Computed values

MoRu (space group Pmmn)
functional: r²SCAN+rVV10
volume: 14.6 Å³/atom